Computed values

compound & space group & case & functional & remark & result \\
\hline
In$_{2}$Al$_{3}$NSb$_{4}$ & R3m & - & DFT (PBEsol) & - & electronic density of states near the Fermi level (within about 0.2 eV) 0.157 states/eV per atom \\
CuO & P4$_{2}$/mmc & -4.5% isotropic strain within the (001) plane & optB86b-vdW & - & electronic density of states near the Fermi level (within about 0.2 eV) 0.595 states/eV per atom; average Fermi velocity 2.775 10⁵ m/s \\
rutile MoO$_{2}$ & - & - & DFT (PBE) & doubtful & electronic density of states near the Fermi level (within about 0.2 eV) 0.303 states/eV per atom; spin polarization ratio near the Fermi energy 67.95 % \\
Mo$_{4}$AlCP$_{2}$ & P$\bar{3}$m1 & - & DFT (PBE) & - & electronic density of states near the Fermi level (within about 0.2 eV) 0.795 states/eV per atom \\
V₂WCN₂ & Amm2 & - & WC & - & electronic density of states near the Fermi level (within about 0.2 eV) 0.145 states/eV per atom \\
HfC & Fm-3m & on the lattice of TaC & SCAN & - & electronic density of states near the Fermi level (within about 0.2 eV) 0.122 states/eV per atom \\
Pb2GaVO6 & P4/mmm & at 12 GPa & DFT (PBE) & doubtful: the k-mesh, or the interpolation on it, may be too coarse & electronic density of states near the Fermi level (within about 0.2 eV) 0.056 states/eV per atom \\
WMo$_{2}$AlN$_{4}$ & Cm & +2.25% isotropic strain within the (001) plane & DFT-LDA & - & electronic density of states near the Fermi level (within about 0.2 eV) 0.385 states/eV per atom \\
VSe$_{2}$ & P$\bar{3}$m1 & - & r2SCAN+rVV10 & not the ground state & electronic density of states near the Fermi level (within about 0.2 eV) 0.421 states/eV per atom; average Fermi velocity 2.670 10⁵ m/s; spin polarization ratio near the Fermi energy 41.38 %; maximum atom-resolved spin moment 1.155 μ_B \\
TaCo & Pm-3m & - & r2SCAN meta-GGA & not the ground state & electronic density of states near the Fermi level (within about 0.2 eV) 0.306 states/eV per atom; average Fermi velocity 4.735 10⁵ m/s; spin polarization ratio near the Fermi energy 36.49 %; isotropic shear modulus μ (Hill approximation) 98.97 GPa; aggregate Young's modulus Y (VRH) 258.2 GPa; elastic stiffness c11 338.4 GPa \\
SnGe3 & R3m & - & DFT (PBE) & - & electronic density of states near the Fermi level (within about 0.2 eV) 0.080 states/eV per atom \\
ZrAgTeSe & R3m & at a pressure of 4 GPa & BLYP & - & electronic density of states near the Fermi level (within about 0.2 eV) 0.575 states/eV per atom; average Fermi velocity 3.996 10⁵ m/s \\
W$_{4}$MoN$_{5}$ & Amm2 & uniaxially strained by +1% along [010] & DFT (PBE) & - & electronic density of states near the Fermi level (within about 0.2 eV) 0.537 states/eV per atom; E$_{strain}$ 1.656 meV/atom; uniaxial stress (+ tensile, − compressive) 5.132 GPa \\
Pd$_{4}$GeSi$_{3}$ & Pm & -2% isotropic strain within the (010) plane & RPBE & - & electronic density of states near the Fermi level (within about 0.2 eV) 0.232 states/eV per atom \\
ZrNbCN & R3m & - & DFT (PBEsol) & - & electronic density of states near the Fermi level (within about 0.2 eV) 0.328 states/eV per atom; average Fermi velocity 6.774 10⁵ m/s \\
TaMo2WAs6 & Cm & - & revPBE & - & electronic density of states near the Fermi level (within about 0.2 eV) 0.449 states/eV per atom \\
Ga2AlSb3 & C2/m & +2% biaxial strain in the (001) plane & DFT (PBEsol) & - & electronic density of states near the Fermi level (within about 0.2 eV) 0.358 states/eV per atom; E$_{strain}$ 7.244 meV/atom; direction-averaged in-plane stress σ$_{ip}$ (positive for tension) 2.489 GPa \\
TaNbO$_{4}$ & Cmmm & at a pressure of 5 GPa & DFT (PBEsol) & - & electronic density of states near the Fermi level (within about 0.2 eV) 0.458 states/eV per atom \\
NbS2 & P-3m1 & - & PBE+D3(BJ) & - & electronic density of states near the Fermi level (within about 0.2 eV) 0.539 states/eV per atom; average Fermi velocity 4.864 10⁵ m/s; isotropic shear modulus μ (Hill approximation) 41.46 GPa; aggregate Young's modulus Y (VRH) 98.57 GPa; elastic stiffness c11 175.8 GPa; elastic stiffness c12 33.24 GPa \\
NbSiC$_{2}$ & P3m1 & using the TiSiC$_{2}$ cell parameters & r2SCAN meta-GGA & - & electronic density of states near the Fermi level (within about 0.2 eV) 0.168 states/eV per atom \\
EuGe2 & P6/mmm & +3% biaxial strain in the (0001) plane, other dimensions held & DFT-LDA & doubtful & electronic density of states near the Fermi level (within about 0.2 eV) 0.880 states/eV per atom; spin polarization ratio near the Fermi energy 54.85 % \\
ZnAl2O4 & - & sheet & DFT (PBEsol) & - & electronic density of states near the Fermi level (within about 0.2 eV) 0.115 states/eV per atom; mean in-plane stiffness (2D Young's modulus) 85.11 N/m \\
VNiSi & F-43m & +4.5% biaxial strain in the (111) plane, other dimensions held & DFT (PBEsol) & - & electronic density of states near the Fermi level (within about 0.2 eV) 1.381 states/eV per atom; average Fermi velocity 1.217 10⁵ m/s; spin polarization ratio near the Fermi energy 86.97 %; maximum atom-resolved spin moment 0.782 μ_B; direction-averaged in-plane stress σ$_{ip}$ (positive for tension) 15.62 GPa \\
Sn & P63/mmc & - & DFT (PBE) & doubtful & electronic density of states near the Fermi level (within about 0.2 eV) 0.058 states/eV per atom \\
Ti$_{2}$NiAl$_{5}$ & P2 & - & DFT-LDA & - & electronic density of states near the Fermi level (within about 0.2 eV) 0.612 states/eV per atom \\
SbBN$_{2}$ & P$\bar{6}$m2 & using the AlBN$_{2}$ cell parameters & DFT-LDA & - & electronic density of states near the Fermi level (within about 0.2 eV) 0.443 states/eV per atom; average Fermi velocity 5.319 10⁵ m/s \\
NiCoSi$_{4}$ & R$\bar{3}$m & at a pressure of 1.5 GPa & optB88-vdW & - & electronic density of states near the Fermi level (within about 0.2 eV) 0.197 states/eV per atom \\
ZrTa$_{2}$NbN$_{4}$ & Cmmm & - & DFT (PBE) & - & electronic density of states near the Fermi level (within about 0.2 eV) 0.390 states/eV per atom \\
Fe5Co3Pt2 & P4/mmm & - & DFT (PBE) & - & electronic density of states near the Fermi level (within about 0.2 eV) 0.733 states/eV per atom; spin polarization ratio near the Fermi energy -57.25 %; maximum atom-resolved spin moment 3.017 μ_B \\
Hf2SSe2Te & P3m1 & - & rev-vdW-DF2 & - & electronic density of states near the Fermi level (within about 0.2 eV) 0.162 states/eV per atom \\
Ag$_{5}$CuIn$_{2}$ & Pm & - & LAK & - & electronic density of states near the Fermi level (within about 0.2 eV) 0.301 states/eV per atom \\
WMo$_{2}$ & P$\bar{3}$m1 & +3.6% (0001) biaxial strain, out-of-plane dimension fixed & DFT (PBEsol) & - & electronic density of states near the Fermi level (within about 0.2 eV) 0.596 states/eV per atom; average Fermi velocity 6.913 10⁵ m/s; E$_{strain}$ 74.72 meV/atom; direction-averaged in-plane stress σ$_{ip}$ (positive for tension) 20.23 GPa \\